Calculated properties

- bare (111) face of copper, reaction Ru(EtCp)2 → C14H17Ru* + H* (by C-H scission; Ru(EtCp)2 = bis(ethylcyclopentadienyl)ruthenium) at a full inhibitor layer of butanoic acid (bound by nPrCOOH → C4H7O2* + ½ H2; 6.1 per nm²), less one molecule per cell,, 1.48 nm² cell: optB88-vdW//r2SCAN+rVV10 (remark: not checked against measurements; an unconfirmed saddle; the inhibitors move aside, over an unknown barrier) energy of the transition state with respect to the separated reactants 1.65 eV, activation barrier relative to the adsorbed state 2.40 eV, shift of the transition-state energy by the inhibitor, inhibited less uninhibited surface, each at its best site 1.47 eV
- clean TiN (100) facet, dicarbonyl(cyclopentadienyl)(ethyl)ruthenium adsorbed on a full inhibitor layer of bis(dimethylamino)dimethylsilane (bound by SiMe2(NMe2)2 → SiC4H12N* + C2H6N*; 1.1 per nm²), 1.78 nm² cell: transition-state theory on r2SCAN+rVV10 (remark: not checked against measurements; its electronic state is in doubt; with estimated vibrations) Ea(molecular desorption, 250 °C) in the Arrhenius rate law 0.87 eV, log10 of the pre-exponential factor for molecular desorption in s⁻¹ at 250 °C 19.0, 150 °C rate constant for desorption as the intact molecule, as log10(k/s⁻¹) 8.7, 250 °C rate constant for desorption as the intact molecule, as log10(k/s⁻¹) 10.7, 350 °C rate constant for desorption as the intact molecule, as log10(k/s⁻¹) 12.0
- H-covered Si₀.₅Ge₀.₅(100)-(2×1) in which both atoms of every dimer carry one H each, MoCl5 adsorbed, 1.22 nm² cell: optB88-vdW//r2SCAN+rVV10 (remark: not checked against measurements; one random arrangement of the alloy) energy of molecular adsorption, with negative values meaning bound -0.99 eV
- OH-terminated wz-CoO(0001), 5.7 bridge-bonded OH per nm², a model for cobalt's native oxide, reaction C4H9O3P* + H* → C4H10 + O3P* at a full inhibitor layer of butylphosphonic acid (bound by BuPO3H2 → PC4H10O3* + H*; 2.8 per nm²), 1.40 nm² cell: r2SCAN+rVV10 (remark: this method missed its lab check on layers' densities and losses; a product that is written as adsorbed lies loose; other bonds change too) reaction energy ΔE, products in the adsorbed state 1.95 eV, reaction energy ΔE, products fully separated 2.42 eV, energy cost of desorbing the volatile by-product 0.47 eV
- (001)-oriented monoclinic HfO₂ with an aminated surface of 3.8 NH₂ bridges and 3.8 OH bridges per nm², MoF6 adsorbed, 1.06 nm² cell, gas at 10 Pa: transition-state theory on optB88-vdW//r2SCAN+rVV10 (remark: not checked against measurements; includes a surface proton's move; the slab has a lower form) log10 θ_mol,eq (fractional, non-reactive) at 250 °C -3.6
- hydroxylated monoclinic ZrO2(-111), with 4.5 bridging OH per nm², carrying the product of Ru(chd)(CO)3 → Ru(chd)(CO)2* + CO, reaction Ru(chd)(CO)2* + H2 → Ru(chd)(CO)(H2)* + CO, 1.33 nm² cell: r2SCAN+rVV10 r(Ru–H) for the bond formed, product structure 1.78 Å
- a-SiO₂ (4.1 OH/nm²), reaction O-H* + RuO4 → O-RuO3(OH)* at a full inhibitor layer of (dimethylamino)dimethyl(octyl)silane (bound by SiMe2(nOct)(NMe2) + H* → SiC10H23* + C2H7N; 2.8 per nm²), 1.45 nm² cell, gas at 10 Pa: transition-state theory on optB88-vdW//r2SCAN+rVV10 (remark: not checked against measurements; an unconfirmed saddle; one patch of a glass that a learned potential made; the product can fall back, so it assumes a further step that takes 1 s; the slab has a lower form; with estimated vibrations) log10(r_net / s⁻¹) per site at 150 °C, competing reactions neglected -27.1, log10(r_net / s⁻¹) per site at 250 °C, competing reactions neglected -24.2, log10(r_net / s⁻¹) per site at 350 °C, competing reactions neglected -22.3
- clean Mo(110) vs. amorphous HfO₂ with 6.7 OH/nm², initial uptake of MoOCl4 with no inhibitor, precursor at 10 Pa: transition-state theory on optB88-vdW//r2SCAN+rVV10 (no better than guessing on published processes) (remark: r2SCAN+rVV10 missed its lab check on sticking probabilities; first steps on ideal surfaces, not a film's selectivity; one patch of a glass that a learned potential made; the limits are for a further step that takes 1 s or no time; this approach missed its lab check on selectivity; uptake on HfO2 may be too low; uptake on Mo(110) may be too high) lower limit of log10 of the uptake-rate ratio Mo(110)/HfO₂ at 550 °C 2.2, upper end of the range of log10(rate on Mo(110) / rate on HfO₂) for uptake at 550 °C 4.4
- Ge(100)-p(2×2) (bare surface, buckled dimers), reaction Si3H8 → SiH2(SiH3)* + SiH3*, 1.28 nm² cell: rev-vdW-DF2//r2SCAN+rVV10 (remark: r2SCAN+rVV10 missed its lab check on barriers; a lower path may exist) activation barrier relative to the adsorbed state 0.87 eV, energy of the transition state with respect to the separated reactants 0.28 eV
- Ru(0001) + (2×2)-O_hcp at θ = 1/4, bis(ethylcyclopentadienyl)ruthenium adsorbed on a full inhibitor layer of butanethiol (bound by BuSH → C4H9S* + ½ H2; 5.7 per nm²), less one molecule per cell,, 1.76 nm² cell: optB88-vdW//r2SCAN+rVV10 (remark: not checked against measurements; the reference layer relaxed to a lower form) energy of molecular adsorption, with negative values meaning bound -0.82 eV
- (NH₂ + H)/Si(100)-(2×1) (1 NH₂ and 1 H per dimer, all NH₂ on the same side of the row), reaction N-H* + Ru(dmbd)(CO)3 → N-Ru(CO)3(dmbd·H)* (Ru(dmbd)(CO)3 = tricarbonyl(2,3-dimethylbutadiene)ruthenium), 1.18 nm² cell, gas at 10 Pa: transition-state theory on ωB97M-V//r2SCAN+rVV10 (remark: r2SCAN+rVV10 missed its lab check on sticking probabilities; a lower path may exist; the product can fall back, so it assumes a further step that takes 1 s; with estimated vibrations) log10(r_net / s⁻¹) per site at 150 °C, competing reactions neglected -21.9, log10(r_net / s⁻¹) per site at 250 °C, competing reactions neglected -20.6, log10(r_net / s⁻¹) per site at 350 °C, competing reactions neglected -19.6, log10(r_net / s⁻¹) per site at 450 °C, competing reactions neglected -18.9
- uncovered cubic TaN(100) in a distorted form, reaction [C5H4N]* + HfCl4 → Cl* + [C5H4N]HfCl3* at a full inhibitor layer of pyridine (bound by pyridine → C5H4N* + ½ H2; 5.2 per nm²), 1.54 nm² cell, gas at 10 Pa: transition-state theory on rev-vdW-DF2//r2SCAN+rVV10 (remark: not checked against measurements; from a constrained structure, not a true saddle; its electronic state is in doubt; the ideal slab's distortion is peculiar to this cell; the reference layer relaxed to a lower form; with estimated vibrations) log10 of the forward rate constant from the adsorbed state (s⁻¹) at 250 °C -29.6